gadolinium silicide Gd5Si3 (P63/mcm, no. 193) by DFT (PBE) → spin moment per Gd atom 7.16 μ_B
scheelite-type gadolinium lithium fluoride by vdW-DF2 → spin moment per Gd atom 6.84 μ_B
orthorhombic gadolinium orthoferrite by DFT-LDA → spin moment per Gd atom 6.73 μ_B, spin moment per Fe atom 0.81 μ_B
barium gadolinium indium selenide Ba2GdInSe5 (Cmc21, no. 36) by PBE+D3 → spin moment per Gd atom 6.89 μ_B
orthorhombic gadolinium scandate by vdW-DF3-opt2 → spin moment per Gd atom 6.79 μ_B
gadolinium monosilicide (GdSi) (Pnma, no. 62) by r2SCAN+D4 → spin moment per Gd atom 7.20 μ_B
GdPd3 (Pm-3m) by optB86b-vdW → spin moment per Gd atom 6.93 μ_B
C15 Al2Gd by revPBE+D3 → spin moment per Gd atom 7.17 μ_B